We ran hybrid DFT (HSE06) on alpha-tellurium(IV) oxide and found that its theoretical energy band gap is 4.18 eV. Measurements on it find an optical gap of 3.75 eV (α).